the Σ37 (743)[-111] symmetric tilt grain boundary in fcc Rh by PBEsol + Landauer transport (remark: the same calculation in r2SCAN missed its lab check) -> AR 0.415 fΩ m², mean electron reflectance 48.8 %, area-normalized Landauer conductance 1.175 ×10¹⁵ S/m²
interface between bcc tantalum (110) and fcc aluminum (111), stack given from the bottom upwards, 5:6 matched surface cells, coherency strain up to 2.3%, azimuthal misorientation 19° between successive crystals' close-packed rows by LAK + Landauer transport (remark: the same calculation in r2SCAN missed its lab check; an idealized interface) -> AR 1.22 fΩ m², ⟨R⟩ for electrons impinging from the bottom Ta lead 66.9 %, mean electron reflection probability for incidence from the upper Al 62.3 %, area-normalized Landauer conductance 0.5314 ×10¹⁵ S/m²
the bcc Mo(110) / 7.8 F atoms per nm² / fcc Cu(111) junction, listed from the bottom up, matched at 11:14 surface cells, strained by up to 1.7%, each crystal's close-packed rows turned from the last one's by 4° by PBEsol + Landauer transport (remark: the same calculation in r2SCAN missed its lab check on sharp joins of pure metals; an idealized interface) -> AR 1.86 fΩ m², ⟨R⟩ for electrons impinging from the bottom Mo lead 69.3 %, mean electron reflection probability for incidence from the upper Cu 67.1 %, area-normalized Landauer conductance 0.3666 ×10¹⁵ S/m²
two CsCl-type IrAl(110) crystals separated by 7 atomic planes of rock-salt TaN(111) with N termination, stack listed bottom to top, 8:12:8 surface unit cells, maximum strain 3.2%, twist between close-packed rows of successive crystals 7° then 7° by PBEsol + Landauer transport (remark: the same calculation in r2SCAN missed its lab check on sharp joins of pure metals; an idealized interface; a layer is distorted or partly rebuilt; a lower structure may exist) -> AR 14.6 fΩ m², mean electron reflectance 81.9 %, area-normalized Landauer conductance 0.05608 ×10¹⁵ S/m²
Σ67 (972)[-111] symmetric tilt grain boundary in bcc W by r²SCAN + Landauer transport (remark: this method missed its lab check; may not be converged) -> AR 1.32 fΩ m², mean electron reflectance 52.1 %, area-normalized Landauer conductance 0.3934 ×10¹⁵ S/m²
Σ61 (650)[001] symmetric tilt grain boundary in fcc Al by r²SCAN + Landauer transport (remark: this method missed its lab check) -> AR 0.259 fΩ m², mean electron reflectance 26.2 %, area-normalized Landauer conductance 1.010 ×10¹⁵ S/m²
Σ11 (113)[1-10] symmetric tilt grain boundary in bcc Ta by PBEsol + Landauer transport (remark: the same calculation in r2SCAN missed its lab check) -> AR 0.697 fΩ m², mean electron reflectance 55.5 %, area-normalized Landauer conductance 0.7965 ×10¹⁵ S/m²
L12 Al3Sc(111) / about 5 Å of melt-quenched TiN / L12 Al3Sc(111) junction, lowest-energy configuration among 3 small samples, ordered bottom → top, parallel close-packed directions, leads aligned to each other by r²SCAN + Landauer transport (remark: this method missed its lab check on sharp joins of pure metals; a learned potential made the glass; the film has reacted with the leads) -> AR 4.72 fΩ m², mean electron reflectance 71.8 %, area-normalized Landauer conductance 0.1521 ×10¹⁵ S/m²